Computed values

Ba4BO7 (P1, triclinic), far pair by HSE (remark: doubtful: it includes the strain energy of another functional's geometry) -> defect pairing energy (negative when pairing is favourable) -0.654 eV
Nb2W (I4/mmm), (001) surface, 19.4 Å film by r²SCAN+SOC -> work function Φ 3.84 eV
Sn3Si2 (Cm, monoclinic), neutral Si vacancy (V(Si)) (site 2 of 4), 30-atom cell by r²SCAN -> average nearest-neighbor outward relaxation at the defect site -0.219 angstrom, max. displacement of host atoms 1.066 angstrom
Mn6FeGaN2 (Fm-3m, cubic) by PBEsol+DMFT -> maximum long-time d-shell magnetic moment in the paramagnetic phase 2.979 μB, highest instantaneous on-site magnetic moment of the d electrons 3.298 μB
CdHg2Zn3Se6 (Pmm2, orthorhombic) by HSE -> theoretical bandgap energy 1.15 eV
Pt8Al21 (I41/a) by optB88-vdW -> mean density of states in a window of roughly ±0.4 eV centred on EF 0.208 states/eV per atom
MgPt7Ge2Bi2 (Fmmm, orthorhombic) by AM05 -> mean density of states in a window of roughly ±0.4 eV centred on EF 0.544 states/eV per atom
Mo2ReSnS8 (Imm2, orthorhombic), Fe replacing Mo (Fe(Mo)), 1 in 4 by rVV10 -> mean density of states in a window of roughly ±0.4 eV centred on EF 0.320 states/eV per atom